Computed values

AmK6O6 (space group R-3) by r2SCAN meta-GGA → electron DOS effective mass 10 m_0, conduction-band effective DOS at 300 K 8.3e+20 cm^-3, energy separation to the next conduction band of the same spin 0.76 eV, energy separation to the opposite-spin conduction band minimum 1.55 eV, mh* 14 m_0, density of states effective mass of holes 9.2 m_0